Computed values

compound	symmetry	functional	calculated band gap with spin-orbit coupling [eV]	density [g/cm³]	energy above competing phases [meV/atom]
trigonal Sr24BiSb7(BO3)8	No. 164	r2SCANh	2.68	4.47	0